According to DFT-r2SCAN, La as a dilute alloying solute in AlB2-type yttrium diboride (No. 191) has a solution energy of La on the Y site of 1.71 eV, an enthalpy of solution of La substituting for Y at the solubility limit of 1.71 eV, a misfit volume of substitutional lanthanum on the yttrium sublattice of 6.7 Å³ and a La–vacancy binding energy for La on the Y site of 0.55 eV.